Computed values

[DFT (r2SCAN)] Al2Pd9Sr in I41/amd, #141: formation energy = -0.62 eV/atom
[r²SCAN+U] NiCoSnF6 in P312: per-atom electron population of the occupied Sn(5p) states = 0.6, DOS-weighted average of E − E_VBM over occupied Sn 5p states = -5.10 eV, per-atom electron population of the occupied F(2p) states = 5.7, DOS-weighted average of E − E_VBM over occupied F 2p states = -4.56 eV